Simulation summary

r²SCAN+rVV10 predicts that AlMe3 adsorbed on bare monoclinic WO3(001) (non-dissociative adsorption, θ = 0.92 nm⁻²) (remark: not checked against measurements; the gap nearly closes, so it's sensitive to the cell and method; counts from the monomer, though the vapour can be largely dimers; at best metastable, as a reacted form is lower in r2SCAN+rVV10) has an adsorption energy (negative if bound) of -1.28 eV. rev-vdW-DF2//r²SCAN+rVV10 predicts that AlMe2(OiPr) adsorbed on amorphous SiO2 with 4.1 Si-CH3 per nm² (non-dissociative adsorption, θ = 0.69 nm⁻²) (remark: not checked against measurements; one small patch, and a learned potential made the glass; counts from the monomer, though the vapour can be largely dimers) has an adsorption energy (negative if bound) of -0.97 eV. vdW-DF2 gives SiH3(NMe2) adsorbed on bare CoSi2(111), ending in a Si-Co-Si trilayer (non-dissociative adsorption, θ = 0.91 nm⁻²) (remark: not checked against measurements; at best metastable, as a reacted form is lower in r2SCAN+rVV10) an adsorption energy (negative if bound) of -0.54 eV. rev-vdW-DF2 gives MoO2 on Si-precovered Mo(110) (16.9 Si/nm²) (A = 1.12 nm²) (remark: this method missed its lab check on clean surfaces) an adsorption energy (negative if bound) of -4.83 eV.